We ran SevenNet-l3i5 (machine-learned potential) on trigonal BaFeSO₆ (space group P312) and found that its volume is 13.7 Å³ per atom.

When Cu4SiGeS6 (space group Cm) (on the lattice of Cu4SiGeSe6) is calculated with DFT (r2SCAN), the calculated band gap is 0.00 eV.

We ran hybrid DFT (HSE06) on tetragonal Cs₂MgPbTe₄ (space group I4̄2m) and found that its calculated band gap is 1.07 eV.

We ran DFT (r2SCAN) on tetragonal CuNiSn (space group P4/nmm) and found that its resistivity from phonons at 300 K (in the basal plane) is 9.691 μΩ cm, its resistivity from phonons at 300 K (along c) is 7.645 μΩ cm, its electron-phonon coupling constant λ is 0.294 and its electrons' mean free path at 300 K is 10.38 nm.

We ran hybrid DFT (HSE06) on HgZn2S3 (space group Imm2) and found that its calculated smallest direct gap is 2.136 eV.

We ran DFT-PBEsol on cubic magnesium fluorosilicate (space group Fm3̄m) (remark: doubtful) and found that its hole mass (harmonic mean over directions) is 2.788 m_e.

When trigonal Cs₂PbMnBr₆ (space group P3̄m1) is calculated with DFT-PBEsol (remark: doubtful: two programs disagree under PBEsol), the volume is 36.4 Å³ per atom.

We ran PBEsol+DMFT on orthorhombic LuRhPt (space group Imma) and found that its calculated band gap is 0.00 eV.

When cubic Fr₂RbBiF₆ (space group Fm3̄m) is calculated with LAK (remark: doubtful: it includes the strain energy of another functional's geometry), the energy of formation is -2.90 eV per atom.

When tetragonal Ti₄Al (space group I4/m) is calculated with DFT (r2SCAN), the density of states within about 0.2 eV of the Fermi level is 1.219 states/eV per atom, the Drude plasma energy (mean over directions) is 2.906 eV, the Drude plasma energy (in the basal plane) is 3.063 eV, the Drude plasma energy (along c) is 2.565 eV, the resistivity times mean free path, ρλ (mean over directions) is 12.75 10⁻¹⁶ Ω m² and the resistivity times mean free path, ρλ (in the basal plane) is 11.55 10⁻¹⁶ Ω m².

We ran rev-vdW-DF2 on Cs3AuI2 (space group I4/mmm) and found that its calculated band gap is 2.85 eV.

We ran hybrid DFT (HSE06) on Cs2AuScH6 (space group Cm) and found that its energy of formation is -0.29 eV per atom.

We ran DFT (r2SCAN) on Ba2AuP (space group R-3m) and found that its density is 5.682 g/cm³, its mean distance to the nearest neighbour is 3.262 Å, its lattice constant a is 4.704 Å, its lattice constant c is 22.99 Å and its shortest distance from Au to another atom is 3.464 Å.

We ran DFT-PBEsol on monoclinic CrW₂CN₂ (space group C2) (under 5 GPa) and found that its lowest optical phonon at the zone centre (negative if imaginary) is 215.3 cm⁻¹.

We ran DFT (r2SCAN) on cubic Sc₃PtO (space group Pm3̄m) and found that its density is 7.165 g/cm³, its mean distance to the nearest neighbour is 2.335 Å, its lattice constant a is 4.312 Å and its mean distance from the Pt site to its 12 nearest neighbours is 3.049 Å.

When AlBNAs (space group Pmm2) is calculated with DFT-PBEsol, the volume is 12.1 Å³ per atom.

We ran DFT-PBEsol on Sc3AlO (space group Pm-3m) and found that its density of states within about 0.2 eV of the Fermi level is 0.635 states/eV per atom, its shear modulus (Hill average) is 71.28 GPa, its Young's modulus (Hill average) is 176.0 GPa, its elastic constant C11 is 201.5 GPa, its elastic constant C12 is 64.80 GPa and its elastic constant C44 is 73.31 GPa.

We ran PET-MAD-S 1.6 (machine-learned potential) on triclinic In₂GaAlSb₃As (space group P1) (+2% isotropic strain within the (001) plane) and found that its volume is 30.7 Å³ per atom.

We ran HSEsol+SOC on Pb4SnSe2Te3 (space group R3m) (-4.5% biaxial strain in the (0001) plane, other dimensions held) and found that its energy relative to the unstrained cell is 41.96 meV/atom and its mean in-plane stress, positive in tension is -5.843 GPa.

When tetragonal In₄LaCd (space group P4/mmm) is calculated with DFT (r2SCAN) (remark: without LO-TO splitting), the top optical phonon is 128 cm⁻¹.

We ran DFT (LDA) on In5ScN6 (space group P31m) and found that its hole mass (harmonic mean over directions) is 0.361 m_e.

We ran HISS on HfMoSe4 (space group C2/m) and found that its largest spin moment on one atom is 2.020 μB.

We ran DFT (r2SCAN) on monoclinic Ca₄PBiBrCl (space group P2/m) and found that its energy of formation is -1.68 eV per atom.

We ran PBEsol+SOC on rhombohedral CrSbF₆ (space group R3̄) and found that its net moment is 0.37 μB per atom.

We ran DFT (r2SCAN) on Mg3Ga (space group I4/mmm) (remark: without LO-TO splitting) and found that its top optical phonon is 281 cm⁻¹.

When trigonal Ca₂CdP₂ (space group P3m1) is calculated with DFT (r2SCAN), the energy of formation is -1.04 eV per atom.

When tetragonal LaCuTe (space group P4/nmm) (at the lattice parameters of LaAuTe) is calculated with DFT-PBEsol, the lowest optical phonon at the zone centre (negative if imaginary) is -57.94 cm⁻¹.

We ran DFT (LDA) on tetragonal LaYAgZn (space group P4mm) and found that its density of states within about 0.2 eV of the Fermi level is 0.999 states/eV per atom and its mean Fermi velocity is 2.662 10⁵ m/s.

We ran DFT-PBEsol on Y3Ru2Ga (space group P4/mmm) and found that its bulk modulus is 100 GPa.

We ran PET-OMat-S (machine-learned potential) on tetragonal Co₂HfSi₂ (space group I4/mmm) (+1% isotropic strain within the (110) plane) and found that its energy relative to the unstrained cell is 3.094 meV/atom and its mean in-plane stress, positive in tension is 3.632 GPa.

When monoclinic GeClBr (space group C2/m) is calculated with r2SCAN+rVV10, the volume is 28.9 Å³ per atom.

When Sr2Au2Zn3Si3 (space group C2) is calculated with PET-OMat-S (machine-learned potential) (remark: doubtful: the cell and its end members may not have kept one structure), the energy of mixing from SrAuZn3 and SrAuSi3 in the I4mm structure is 28.48 meV/atom.